Calculations on monoclinic LaO4Te4Y3 (space group C2, no. 5) with SCAN+rVV10 (remark: doubtful: it includes the strain energy of another functional's geometry) yield an E_mix (ref. LaTeO and YTeO, both Cmce) of 6.262 meV atom⁻¹.